DFT results

## SnSi3C4 (P-43m, #215), -0.8% [111] uniaxial strain
GW (G₀W₀@PBE) results
calculated direct band gap: 2.460 eV